Ge(SeO3)2 (P21/c), Al on Ge's site, in the growth that favours it most by r2SCAN with HSE06 band edges => formation energy in the +2 charge state with the Fermi level at the valence band maximum 0.73 eV, formation energy in the 0 charge state with the Fermi level at the valence band maximum 1.20 eV, formation energy in the -1 charge state with the Fermi level at the valence band maximum 2.66 eV